DFT results

compound & symmetry & method & static dielectric constant \\
\hline
Hf2GeSiO8 & #82 & DFT (PBEsol) & 16.1 \\